Computed values

Sr2MgH6 (P-3m1, no. 164)
functional: the RPA on a reaction (on r²SCAN's orbitals)
energy cost of H2 loss within the random-phase approximation (RPA): 0.87 eV per molecule

β-V2H (C2/m, no. 12)
functional: the RPA on a reaction (on r²SCAN's orbitals)
energy cost of H2 loss within the random-phase approximation (RPA): 0.80 eV per molecule

Ca2FeH6 (Fm-3m, no. 225), reaction: release_H2
functional: the RPA on a reaction (on r²SCAN's orbitals)
energy cost of H2 loss within the random-phase approximation (RPA): 1.08 eV per molecule

K3Ir2H9 (P63/mmc, no. 194)
functional: the RPA on a reaction (on r²SCAN's orbitals)
energy cost of H2 loss within the random-phase approximation (RPA): 0.27 eV per molecule

α-KAlH4
functional: the RPA on a reaction (on r²SCAN's orbitals)
energy cost of H2 loss within the random-phase approximation (RPA): 0.70 eV per molecule

MgAlH5 (C2221, no. 20)
functional: the RPA on a reaction (on r²SCAN's orbitals)
energy cost of H2 loss within the random-phase approximation (RPA): 0.19 eV per molecule

LiMgH3 (R3c, no. 161)
functional: the RPA on a reaction (on r²SCAN's orbitals)
energy cost of H2 loss within the random-phase approximation (RPA): 0.81 eV per molecule

Ca2RuH6 (Fm-3m)
functional: the RPA on a reaction (on r²SCAN's orbitals)
energy cost of H2 loss within the random-phase approximation (RPA): 1.87 eV per molecule

cotunnite-type SrH2, reaction: release_H2
functional: the RPA on a reaction (on r²SCAN's orbitals)
energy cost of H2 loss within the random-phase approximation (RPA): 1.95 eV per molecule

MgNi3H6 (R-3m, no. 166), reaction: release_H2
functional: the RPA on a reaction (on r²SCAN's orbitals)
energy cost of H2 loss within the random-phase approximation (RPA): -0.84 eV per molecule